Relaxed structures from a DFT study of these cases:
- C on O's site with added H near the interface of amorphous Al2O3 on amorphous In3GaZn2O8
- C on O's site near the interface of amorphous Al2O3 on amorphous In3GaZn2O8

They can include metastable forms and reference structures, such as a clean host or a free molecule. Learned potentials proposed many of the starting structures, and made any amorphous part.

A periodic cell (Al52CGa10In30O157Zn20, charge +4), relaxed in r2SCAN:
270
Lattice="11 0 0 0 11 0 0 0 26.1985" pbc="T T T"
O 0.366 10.098 0.238
O 7.573 9.451 0.298
In 8.269 3.454 0.467
In 2.571 3.782 0.621
O 5.597 7.135 0.64
Zn 6.909 0.191 0.846
Zn 3.589 0.376 0.803
O 9.293 5.115 1.05
Ga 5.772 5.25 1.063
In 3.534 7.474 1.117
In 9.438 9.152 1.14
O 6.016 3.179 1.196
O 1.393 7.75 1.204
O 3.891 5.231 1.42
In 0.136 6.059 1.434
Zn 0.088 2.52 1.608
O 9.247 2.227 1.814
O 3.312 9.701 1.756
O 3.324 2.091 1.908
Zn 1.378 9.742 1.96
O 1.093 4.032 2.311
O 9.483 7.473 2.408
O 5.867 0.108 2.495
O 0.878 0.851 2.569
Zn 8.496 5.728 2.715
O 8.885 10.541 2.663
In 5.341 2.125 2.826
O 6.571 5.616 2.788
O 4.054 7.288 3.192
Ga 2.342 1.618 3.437
Zn 4.144 5.215 3.387
Ga 10.377 0.182 3.525
In 4.385 9.556 3.542
Zn 8.987 2.735 3.633
O 0.225 9.471 3.582
O 0.609 6.544 3.679
O 7.227 2.023 3.893
O 9.538 4.531 4.119
Ga 10.204 7.755 4.111
O 3.581 0.482 4.25
O 4.723 3.56 4.241
In 7.34 10.758 4.19
Zn 2.389 7.186 4.257
O 6.195 8.998 4.324
In 0.703 4.487 4.366
In 6.393 6.934 4.534
O 10.131 1.498 4.773
O 2.663 5.359 4.834
O 1.803 2.638 4.881
O 8.528 7.163 4.99
O 3.031 8.803 5.181
Zn 1.246 9.495 5.229
In 6.466 2.89 5.605
O 6.837 4.987 5.734
O 8.778 10.27 5.774
O 6.32 0.615 5.913
O 10.865 8.138 5.875
Zn 4.317 0.658 5.991
In 3.337 3.894 6.02
In 8.92 5.052 6.074
O 5.196 6.978 6.289
Zn 1.307 1.588 6.507
O 0.121 4.775 6.599
In 9.425 1.019 6.729
O 4.698 2.486 6.704
O 1.065 10.687 6.672
O 8.301 2.935 6.799
In 8.823 8.45 6.827
Zn 0.348 6.649 7.045
In 3.961 8.377 7.073
Zn 5.8 5.489 7.321
O 2.203 2.999 7.559
O 9.25 6.483 7.587
O 4.302 10.482 7.57
O 1.837 7.786 7.772
O 7.025 8.911 7.929
In 6.491 10.926 7.861
O 10.954 1.721 8.002
Ga 0.82 9.416 7.981
O 4.13 4.829 8.162
In 0.406 3.714 8.532
O 8.354 0.711 8.581
O 10.131 8.988 8.557
In 3.987 2.68 8.688
In 7.666 2.798 8.841
O 6.765 4.772 8.946
O 5.777 1.552 9.119
Zn 8.446 5.795 9.187
O 4.25 8.339 9.228
O 9.464 4.101 9.448
Zn 0.906 0.88 9.64
Zn 2.311 7.45 9.649
O 1.56 10.003 9.557
In 3.612 10.382 9.624
O 2.865 1.369 9.919
In 6.627 8.402 9.864
In 4.836 5.269 10.09
O 1.577 3.939 10.289
Ga 10.175 8.17 10.257
O 8.501 7.327 10.383
O 0.541 6.957 10.465
In 8.862 0.3 10.694
O 10.555 1.565 10.822
O 4.463 3.334 10.786
O 5.925 6.762 10.925
O 7.023 10.225 10.873
O 7.727 2.207 10.966
Zn 5.801 1.883 11.114
O 3.166 6.386 11.083
Ga 2.694 2.84 11.393
O 10.074 9.608 11.4
In 9.103 3.672 11.465
O 4.151 9.813 11.603
In 1.323 5.439 11.795
In 4.356 7.746 12.1
Zn 7.721 6.875 12.197
O 1.936 1.381 12.386
O 10.818 3.66 12.544
O 7.888 4.96 12.531
Zn 6.129 10.232 12.615
Ga 0.106 1.706 12.659
O 5.149 1.097 12.839
O 2.635 4.059 12.846
O 6.168 8.215 12.941
O 9.59 0.571 13.069
In 3.178 10.926 13.1
Ga 9.731 9.65 13.23
O 8.802 8.06 13.441
O 0.596 5.828 13.74
O 3.376 7.973 14.013
O 5.759 3.85 14.101
Ga 6.01 2.013 14.225
Zn 3.891 4.231 14.214
Al 7.595 4.3 14.164
O 1.214 8.722 14.176
Al 0.014 4.165 14.303
C 2.541 9.058 14.279
O 7.807 2.449 14.368
O 0.248 2.248 14.523
O 6.569 10.402 14.604
In 7.169 8.352 14.725
O 9.363 4.531 14.84
Al 0.74 7.105 14.906
O 9.789 10.025 15.075
In 9.218 1.093 15.195
O 7.298 5.784 15.304
O 4.097 5.72 15.704
O 2.899 9.32 15.652
O 5.334 1.47 15.903
O 10.213 7.191 15.86
Al 3.674 7.516 15.923
O 3.175 3.379 16.048
O 0.836 4.246 16
Al 9.011 5.848 15.951
O 5.593 7.631 16.029
O 1.98 6.766 16.072
Al 0.981 2.438 16.178
Al 6.242 10.965 16.244
Al 5.785 5.789 16.332
Al 9.818 8.884 16.404
Al 2.431 5.023 16.452
Al 1.822 10.337 16.611
O 1.901 1.036 16.664
O 8.107 8.453 16.699
O 7.861 0.377 16.814
O 10.287 2.077 16.847
Al 4.58 2.756 16.915
O 0.332 9.563 17.141
O 5.709 4.141 17.16
O 5.498 9.778 17.347
O 8.814 4.961 17.473
Al 6.56 8.208 17.549
Al 9.414 3.315 17.657
O 3.77 7.735 17.832
O 6.616 6.327 17.988
O 7.779 2.755 18.05
Al 7.135 4.437 18.191
O 2.66 10.25 18.217
O 2.421 5.199 18.257
Al 7.827 1.056 18.439
O 4.165 1.965 18.433
Al 4.154 9.355 18.414
O 1.363 2.587 18.743
Al 2.507 1.142 18.788
Al 2.678 6.84 18.906
Al 0.81 9.537 18.892
O 6.384 0.448 19.224
O 1.324 7.894 19.217
O 10.068 3.396 19.295
Al 1.248 4.306 19.296
O 6.789 8.482 19.296
O 9.305 0.783 19.401
O 0.068 5.615 19.525
O 10.166 9.033 19.452
O 0.842 0.214 19.56
Al 10.854 1.792 19.57
Al 7.207 6.749 19.747
O 7.476 4.722 19.926
Al 5.041 1.487 20.002
O 8.94 6.732 20
Al 10.668 7.339 19.988
Al 9.419 4.965 20.07
O 4.496 9.305 20.18
O 3.326 0.856 20.433
Al 6.339 9.918 20.401
Al 9.429 10.3 20.381
O 3.443 6.665 20.49
O 5.921 6.352 20.914
O 5.892 2.778 20.979
O 1.956 4.222 20.952
O 7.927 10.173 21.165
O 0.458 1.905 21.281
Al 4.804 7.711 21.316
O 5.507 0.312 21.45
Al 6.103 4.592 21.373
O 2.026 9.786 21.542
Al 3.756 10.435 21.549
Al 0.941 0.195 21.57
Al 2.986 5.476 21.707
O 0.114 7.364 21.699
O 9.786 4.646 21.762
O 10.391 10.426 21.817
O 6.141 8.741 21.995
Al 1.405 3.041 22.169
Al 6.466 1.608 22.334
O 4.39 4.544 22.254
Al 1.669 8.126 22.444
Al 0.125 5.722 22.646
O 3.599 8.237 22.575
O 8.146 2.169 22.68
O 1.909 6.282 22.825
Al 7.519 9.504 22.755
O 7.167 4.784 22.86
O 2.808 2.374 23.033
Al 8.722 3.896 22.959
O 0.675 4.029 23.361
O 3.938 10.846 23.368
O 1.026 0.439 23.457
O 8.97 8.84 23.537
Al 10.416 9.963 23.507
O 7.009 0.036 23.627
Al 4.166 3.37 23.561
O 5.595 2.337 23.727
Al 2.652 0.854 23.95
O 0.737 8.797 23.902
O 10.025 5.856 24.03
O 5.017 6.42 24.071
Al 4.146 7.884 24.22
Al 8.497 1.428 24.302
Al 6.553 5.719 24.267
Al 5.388 10.766 24.409
Al 9.286 7.337 24.532
O 9.823 0.297 24.613
O 9.276 3.32 24.589
O 5.412 9.052 24.827
O 7.575 7.055 24.883
Al 10.968 4 24.969
O 4.027 3.38 25.329
Al 0.494 0.672 25.411
O 2.828 8.058 25.362
O 2.308 0.699 25.62
Al 5.693 2.571 25.639
O 6.591 4.557 25.601
O 7.455 1.735 25.718
Al 1.036 8.424 25.673
O 5.171 0.74 25.878
O 0.385 2.415 25.855
O 10.279 7.8 25.901
Al 6.574 8.176 25.855
O 1.035 5.003 25.989

A periodic cell (Al52CGa10In30O157Zn20, charge +2), relaxed in r2SCAN:
270
Lattice="11 0 0 0 11 0 0 0 26.1985" pbc="T T T"
O 0.31 10.038 0.215
O 7.558 9.476 0.293
In 8.302 3.48 0.372
In 2.575 3.78 0.632
Zn 3.572 0.349 0.72
O 5.604 7.151 0.734
Zn 6.887 0.226 0.802
O 9.236 5.135 1.099
Ga 5.77 5.252 1.053
In 3.503 7.459 1.101
In 9.415 9.115 1.099
O 5.973 3.185 1.168
O 1.328 7.714 1.203
O 3.879 5.233 1.414
In 0.088 6.021 1.379
Zn 0.088 2.448 1.566
O 3.28 9.695 1.725
O 9.234 2.233 1.75
O 3.298 2.05 1.883
Zn 1.35 9.706 1.934
O 1.064 3.996 2.272
O 9.446 7.49 2.417
O 5.861 0.098 2.469
O 0.867 0.813 2.556
O 8.895 10.518 2.652
In 5.328 2.116 2.79
O 6.541 5.595 2.814
Zn 8.474 5.722 2.755
O 4.009 7.298 3.171
Ga 2.335 1.577 3.427
Zn 4.177 5.233 3.377
Ga 10.375 0.145 3.531
In 4.373 9.533 3.502
Zn 8.974 2.72 3.57
O 0.244 9.45 3.602
O 0.573 6.515 3.675
O 7.217 2.009 3.862
O 9.53 4.5 4.111
Ga 10.203 7.754 4.105
O 3.573 0.441 4.233
O 4.723 3.556 4.21
Zn 2.347 7.175 4.225
In 7.347 10.747 4.163
In 0.693 4.449 4.335
O 6.187 8.995 4.301
In 6.418 6.937 4.519
O 10.115 1.495 4.737
O 2.645 5.343 4.784
O 1.8 2.6 4.876
O 8.54 7.141 4.999
O 3.019 8.772 5.172
Zn 1.252 9.492 5.261
In 6.473 2.856 5.589
O 6.866 4.948 5.703
O 8.819 10.245 5.741
O 6.362 0.599 5.907
O 10.868 8.124 5.887
Zn 4.347 0.595 5.961
In 3.341 3.901 5.98
In 8.938 5.031 6.073
O 5.203 6.929 6.233
Zn 1.352 1.594 6.577
O 4.662 2.438 6.625
O 0.107 4.753 6.584
In 9.459 1.007 6.703
O 1.071 10.68 6.717
O 8.322 2.921 6.787
In 8.855 8.435 6.84
Zn 0.377 6.617 7.026
In 3.973 8.317 7.042
Zn 5.858 5.472 7.283
O 2.179 3.093 7.547
O 4.366 10.399 7.505
O 9.278 6.458 7.606
O 1.84 7.763 7.76
O 7.084 8.854 7.929
In 6.513 10.867 7.856
O 10.962 1.712 8.027
Ga 0.819 9.395 8.011
O 4.165 4.812 8.054
O 8.368 0.677 8.525
In 3.999 2.666 8.611
In 0.383 3.712 8.552
O 10.125 9.008 8.622
In 7.691 2.777 8.82
O 6.771 4.771 8.927
O 5.82 1.6 9.038
Zn 8.46 5.767 9.202
O 4.412 8.278 9.162
O 2.895 1.203 9.541
O 9.445 4.058 9.514
O 1.643 9.783 9.623
In 3.704 10.301 9.597
Zn 1.002 0.815 9.717
Zn 2.204 7.631 9.699
In 6.595 8.307 9.86
In 4.77 5.342 9.985
Ga 10.108 8.175 10.332
O 1.401 4.015 10.389
O 8.47 7.268 10.423
In 8.809 0.153 10.595
O 0.492 7.006 10.562
O 4.361 3.368 10.682
O 6.924 10.222 10.71
O 10.515 1.32 10.831
O 7.725 2.137 10.937
O 3.165 6.479 10.92
Zn 5.768 1.911 11.015
O 5.949 6.654 11.019
Ga 2.641 3.011 11.408
In 9.045 3.59 11.521
O 9.893 9.527 11.539
O 4.194 9.782 11.588
In 1.428 5.64 11.865
O 1.992 1.391 11.974
In 4.443 7.746 12.138
Zn 7.767 6.847 12.305
Zn 6.112 10.296 12.54
Ga 0.177 1.421 12.597
O 5.22 1.193 12.722
O 10.556 3.24 12.807
O 2.622 4.188 12.846
O 8.148 4.945 12.805
O 6.306 8.33 12.926
In 3.231 10.986 13.125
O 9.832 0.34 13.4
Ga 9.892 9.394 13.476
O 8.867 7.824 13.619
O 0.328 5.781 13.748
O 3.575 6.865 13.729
Zn 4.06 4.897 13.877
O 5.739 3.965 14.053
Ga 5.904 2.12 14.169
Al 10.727 4.209 14.243
O 0.606 8.762 14.221
O 7.739 2.437 14.434
Al 7.6 4.269 14.372
C 0.973 1.638 14.496
O 6.559 10.566 14.541
In 7.232 8.545 14.788
O 0.905 2.873 14.909
Al 0.464 7.094 14.941
In 9.046 0.942 15.299
O 9.214 9.794 15.342
O 1.378 0.847 15.446
O 9.415 4.385 15.403
Al 1.455 9.852 15.375
O 7.241 5.61 15.523
Al 3.583 7.298 15.453
O 3.012 9.062 15.734
O 5.191 1.573 15.859
O 3.997 5.521 15.917
O 1.879 6.633 15.871
O 5.47 7.524 15.877
Al 6.163 0.105 16.167
O 10.188 7.19 16.163
Al 5.676 5.704 16.441
Al 8.701 6.244 16.378
O 2.866 3.269 16.498
O 10.338 2.026 16.729
Al 2.366 5.066 16.682
Al 1.153 2.59 16.768
O 7.95 7.999 16.796
Al 9.69 8.849 16.787
O 0.385 9.646 16.795
O 7.736 0.425 16.86
Al 4.477 2.761 17.024
O 0.627 4.306 17.095
O 5.44 9.841 17.114
Al 9.684 3.636 17.288
O 5.675 4.038 17.273
Al 3.754 9.447 17.299
Al 6.105 8.116 17.56
O 8.807 5.187 17.798
O 8.014 2.895 17.883
O 3.997 7.847 17.951
O 2.616 10.524 18.022
O 6.4 6.28 18.051
Al 7.146 4.409 18.238
Al 7.857 1.245 18.393
O 2.493 5.418 18.413
O 4.16 1.923 18.535
O 1.413 2.25 18.526
Al 0.946 9.698 18.481
O 10.031 9.103 18.892
Al 2.617 1.013 19.01
Al 1.024 4.475 19.042
Al 2.798 7.073 18.981
O 10.3 3.48 19.131
O 1.343 8.088 19.056
O 6.404 0.6 19.153
O 6.688 8.551 19.184
O 9.28 0.824 19.372
O 10.977 5.822 19.408
Al 10.84 1.782 19.474
O 0.788 0.102 19.571
Al 7.133 6.865 19.714
Al 10.639 7.493 19.815
Al 9.351 5.097 19.864
O 7.44 4.761 19.954
O 8.864 6.903 19.975
Al 5.079 1.541 20.065
Al 6.278 10.04 20.176
Al 9.382 10.234 20.184
O 4.62 9.342 20.462
O 3.363 0.879 20.603
O 3.389 6.812 20.595
O 1.827 4.235 20.773
O 5.888 6.442 20.911
O 5.866 2.905 20.964
O 7.874 9.973 21.011
O 0.468 1.859 21.174
O 5.679 0.433 21.448
Al 6.094 4.705 21.361
Al 4.814 7.803 21.444
Al 0.889 0.126 21.469
O 0.099 7.509 21.533
O 9.75 4.68 21.56
Al 2.874 5.474 21.587
O 2.034 9.784 21.57
Al 3.754 10.392 21.593
O 10.331 10.327 21.664
Al 1.334 3.074 22.039
O 4.297 4.608 22.219
Al 6.478 1.797 22.305
Al 10.995 5.79 22.436
Al 1.659 8.123 22.389
O 6.109 8.562 22.457
O 8.151 2.272 22.724
O 1.757 6.245 22.712
O 3.519 8.211 22.691
Al 7.506 9.489 22.687
O 7.136 4.86 22.864
O 2.716 2.434 23.016
Al 8.798 4.12 22.988
O 0.534 4.009 23.247
O 3.972 10.903 23.334
O 0.971 0.401 23.373
Al 10.4 9.934 23.395
Al 4.095 3.432 23.534
O 8.957 8.858 23.491
O 7.061 0.015 23.66
O 5.563 2.435 23.7
O 9.755 5.912 23.71
Al 2.608 0.855 23.853
O 0.698 8.768 23.865
Al 8.4 1.309 24.234
Al 6.513 5.761 24.28
O 4.926 6.365 24.253
Al 4.118 7.875 24.282
Al 5.4 10.738 24.384
O 9.801 0.262 24.537
Al 9.199 7.359 24.454
O 9.309 3.448 24.628
Al 0.051 3.817 24.912
O 7.519 7.094 24.925
O 5.267 9.092 25.014
Al 0.471 0.57 25.333
O 3.978 3.384 25.313
O 2.754 7.988 25.383
O 2.286 0.57 25.521
Al 5.672 2.603 25.6
O 6.592 4.573 25.602
Al 0.98 8.368 25.633
O 7.448 1.755 25.679
O 5.167 0.771 25.832
O 0.411 2.295 25.817
O 10.242 7.705 25.839
O 0.99 4.92 25.934
Al 6.521 8.201 25.898

A periodic cell (Al52CGa10In30O157Zn20, charge +4), relaxed in r2SCAN:
270
Lattice="11 0 0 0 11 0 0 0 26.1985" pbc="T T T"
O 7.582 9.467 0.263
O 0.281 10.01 0.334
In 8.248 3.46 0.493
In 2.613 3.827 0.638
Zn 3.516 0.384 0.724
O 5.629 7.19 0.657
Zn 6.894 0.181 0.853
O 9.241 5.124 1.117
Ga 5.807 5.306 1.051
In 3.555 7.505 1.118
In 9.405 9.098 1.136
O 6.013 3.14 1.175
O 1.388 7.693 1.172
In 0.091 6.043 1.342
O 3.926 5.271 1.416
Zn 0.078 2.605 1.702
O 3.271 9.731 1.76
O 3.286 2.079 1.885
O 9.242 2.252 1.859
Zn 1.354 9.603 2.016
O 1.079 4.165 2.284
O 9.53 7.477 2.434
O 5.873 0.112 2.517
O 0.851 0.909 2.594
O 8.869 10.512 2.703
In 5.333 2.124 2.835
O 6.545 5.653 2.814
Zn 8.484 5.765 2.781
O 4.056 7.361 3.208
Zn 4.209 5.263 3.385
Ga 10.356 0.207 3.534
Ga 2.343 1.615 3.459
In 4.382 9.617 3.547
O 0.242 9.512 3.635
Zn 8.959 2.755 3.687
O 0.634 6.652 3.813
O 7.199 2.017 3.97
O 4.729 3.574 4.223
O 9.532 4.56 4.15
Ga 10.205 7.827 4.168
O 3.635 0.556 4.297
In 7.337 10.794 4.286
In 0.706 4.593 4.365
Zn 2.438 7.259 4.356
O 6.17 9.057 4.392
In 6.363 6.995 4.58
O 10.094 1.513 4.807
O 2.712 5.402 4.8
O 1.769 2.696 4.866
O 8.513 7.208 5.013
O 3.058 8.902 5.262
Zn 1.26 9.562 5.298
In 6.452 2.907 5.682
O 6.79 5.04 5.744
O 8.781 10.296 5.824
In 3.321 3.904 5.962
O 10.819 8.268 5.953
O 6.369 0.639 6.123
Zn 4.378 0.653 6.077
In 8.893 5.125 6.087
O 5.168 7.081 6.36
Zn 1.244 1.71 6.537
O 0.132 4.89 6.61
O 4.639 2.53 6.708
O 0.948 10.816 6.683
In 9.387 1.064 6.778
O 8.316 3.036 6.828
In 8.732 8.51 6.918
Zn 0.339 6.764 7.036
In 4.027 8.529 7.202
Zn 5.776 5.562 7.34
O 2.163 3.141 7.574
O 9.255 6.541 7.61
O 1.834 7.948 7.803
O 4.248 10.599 7.754
Ga 0.742 9.544 8.002
O 10.909 1.882 8.068
O 6.97 8.914 8.086
O 4.118 4.915 8.218
In 6.475 10.991 8.176
In 0.4 3.882 8.543
O 10.072 9.076 8.623
O 8.405 0.845 8.667
In 3.946 2.785 8.704
In 7.712 2.929 8.892
O 6.79 4.894 8.939
O 5.8 1.862 9.116
Zn 8.461 5.878 9.215
O 4.252 8.498 9.471
Zn 0.799 1.056 9.649
O 9.502 4.196 9.566
Zn 2.264 7.574 9.639
O 1.416 10.185 9.58
In 3.464 10.536 9.831
O 2.753 1.569 9.969
In 4.881 5.37 10.099
In 6.587 8.485 10.114
Ga 10.119 8.31 10.324
O 8.493 7.373 10.44
O 1.297 4.025 10.523
O 6.677 10.592 10.452
O 0.529 7.166 10.568
In 8.662 0.352 10.835
O 4.421 3.478 10.852
O 7.736 2.353 11.038
O 3.146 6.491 10.985
O 10.478 1.553 11.081
Zn 5.8 2.065 11.118
O 5.989 6.652 11.169
Ga 2.695 3.099 11.488
In 9.367 3.546 11.552
O 9.768 9.606 11.585
O 3.528 9.967 11.843
In 1.353 5.708 11.862
In 4.232 7.986 11.973
Zn 7.809 6.604 12.126
O 6.122 8.805 12.306
O 2.151 1.694 12.588
Ga 0.351 1.645 12.726
Zn 6.278 10.658 12.692
O 8.348 4.892 12.774
O 5.134 1.295 12.911
O 2.672 4.418 12.895
O 8.161 0.075 13.092
O 10.746 3.357 13.137
Ga 9.08 9.456 13.329
In 3.276 0.25 13.509
O 8.309 7.796 13.623
Zn 4.233 5.092 13.75
O 0.336 6.076 13.745
O 10.719 0.451 13.882
O 4.346 7.093 13.901
O 5.837 4.063 13.969
Ga 5.906 2.27 14.296
Al 7.693 4.347 14.331
In 6.352 8.082 14.311
O 7.735 2.548 14.513
Al 10.904 4.482 14.472
O 1.342 8.968 14.498
C 2.602 9.467 14.632
O 5.988 10.107 14.677
In 8.939 0.961 15.029
Al 0.728 7.212 15.046
O 9.677 9.73 15.147
Al 0.432 10.568 15.279
O 9.408 4.528 15.418
O 3.372 8.97 15.446
O 1.73 0.774 15.511
O 7.274 5.643 15.506
O 0.965 4.034 15.806
O 2.105 6.564 15.816
O 5.325 1.456 15.9
O 4.166 5.415 15.916
Al 3.79 7.226 15.858
O 10.365 7.184 16.136
O 5.609 7.431 16.148
Al 6.085 10.841 16.233
O 3.08 3.077 16.349
Al 8.824 6.204 16.33
O 10.391 2.024 16.39
Al 1.362 2.281 16.363
Al 2.512 4.813 16.38
Al 5.802 5.593 16.541
O 7.772 0.223 16.686
O 8.181 7.947 16.833
Al 9.754 8.802 16.785
O 0.311 9.756 16.871
Al 4.598 2.631 17.049
Al 9.588 3.462 17.128
O 5.769 3.934 17.326
O 5.545 9.647 17.407
Al 6.573 8.076 17.561
O 8.049 2.738 17.799
O 8.882 5.071 17.774
O 3.708 7.624 17.767
O 6.557 6.174 18.111
O 2.774 10.316 18.115
O 2.304 5.12 18.156
Al 7.892 1.056 18.261
O 1.47 2.182 18.262
Al 7.244 4.283 18.271
Al 4.11 9.247 18.338
Al 1.075 9.599 18.435
O 4.232 1.811 18.54
Al 2.597 6.764 18.831
Al 2.648 0.935 18.907
O 10.445 3.401 18.871
O 10.046 8.983 18.919
O 1.304 7.947 18.993
O 6.495 0.485 19.16
O 9.384 0.728 19.165
Al 1.097 4.271 19.172
Al 10.933 1.671 19.271
O 6.801 8.394 19.289
O 0.876 0.054 19.44
O 0.088 5.698 19.426
Al 9.433 4.995 19.817
Al 7.203 6.689 19.784
Al 10.657 7.408 19.808
O 7.526 4.596 19.985
O 8.934 6.751 19.987
Al 5.136 1.42 20.055
O 4.519 9.239 20.121
Al 9.476 10.201 20.116
Al 6.379 9.868 20.313
O 3.4 6.603 20.404
O 3.309 0.81 20.564
O 1.914 4.111 20.794
O 5.91 6.269 20.925
O 0.519 1.837 20.983
O 5.934 2.717 21.025
O 8.002 10.123 21.014
Al 1.01 0.076 21.308
Al 4.816 7.658 21.256
O 5.569 0.238 21.394
Al 6.133 4.522 21.405
O 2.096 9.654 21.441
O 9.847 4.557 21.509
O 0.135 7.412 21.523
Al 3.796 10.328 21.535
Al 2.949 5.372 21.586
O 10.457 10.263 21.552
O 6.186 8.701 21.932
Al 1.337 2.939 22.046
O 4.353 4.483 22.222
Al 1.678 8.073 22.336
Al 6.548 1.562 22.377
Al 0.055 5.713 22.413
O 3.626 8.124 22.544
Al 7.574 9.521 22.639
O 8.207 2.228 22.718
O 1.83 6.183 22.677
Al 8.856 4.059 22.941
O 7.195 4.777 22.873
O 2.728 2.359 23.038
O 1.007 0.367 23.125
O 0.552 3.915 23.249
Al 10.538 10.041 23.323
O 3.929 10.813 23.318
O 6.986 0.012 23.536
Al 4.128 3.312 23.543
O 9.037 8.926 23.456
O 5.58 2.298 23.723
O 9.788 5.866 23.663
Al 2.546 0.754 23.811
O 0.765 8.776 23.836
O 5.013 6.356 24.137
Al 4.151 7.829 24.204
Al 8.638 1.556 24.322
Al 6.585 5.723 24.265
Al 9.283 7.378 24.378
Al 5.382 10.748 24.356
O 9.934 0.338 24.559
O 9.342 3.342 24.63
O 7.581 7.114 24.812
O 5.382 9.039 24.801
Al 0.09 3.779 24.935
O 4.022 3.343 25.326
O 2.823 8.004 25.344
O 2.21 0.48 25.484
Al 0.43 0.576 25.616
Al 5.684 2.513 25.626
O 6.648 4.614 25.646
Al 1.026 8.356 25.61
O 7.487 1.725 25.69
O 10.29 7.691 25.807
Al 6.577 8.198 25.807
O 5.16 0.699 25.86
O 1.022 4.926 25.899
O 0.429 2.319 25.953
